Computed values

Calculations on orthorhombic C12H8Br2N4Ni [Fdd2] with r²SCAN+rVV10 yield a magnetization M of 0.07 μ_B/atom. With r2SCAN, we obtain for VBAsO [P4/nmm] a magnetization M of 0.00 μ_B/atom.